Within optPBE-vdW, a neutral selenium-site vacancy (site 1 of 3) in Ti$_{2}$Mo$_{2}$S$_{5}$Se$_{3}$ (space group P3m1, no. 156) (36 atoms per supercell, pure elements as reference) (remark: doubtful: it includes the strain energy of another functional's geometry) is found to have a formation energy E$_{f}$ of 2.70 eV.
A neutral barium-site vacancy in BaPt$_{2}$Ga$_{2}$ (space group P4/nmm, no. 129) (30 atoms per supercell, pure elements as reference) was studied in r2SCAN+SOC (remark: doubtful: it includes the strain energy of another functional's geometry), where its formation energy E$_{f}$ equals 3.51 eV.
A neutral Ca vacancy (site 2 of 2) in BaCa4Te5 (space group C2/m) (30-atom cell, from the pure elements) was studied in PBEsol (remark: doubtful), where its formation energy E$_{f}$ equals 5.44 eV.
Within PET-OMat-S (machine-learned potential), a neutral indium-site vacancy (site 1 of 5) in MgIn$_{12}$Sn$_{3}$ (space group P4/mmm, no. 123) (32 atoms per supercell, pure elements as reference) (remark: doubtful: it relaxed to a cell whose proportions differ from the given one's by over 8%) is found to have a formation energy E$_{f}$ of 0.29 eV.